Calculated properties

Compound, Method, Remark, Activation barrier from the adsorbed reactant [eV]
dissociation of adsorbed CH₃N(CH₂)CH₃ into adsorbed CH₃N(CH)CH₃ and H on Ru(0001), optB88-vdW//rev-vdW-DF2, the same calculation in rev-vdW-DF2 missed its lab check, 0.38
the reaction cyclo[CCCHCHCHCH]* → CHCHCHCHCC* on Mo(111), RPBE//rev-vdW-DF2, -, 0.72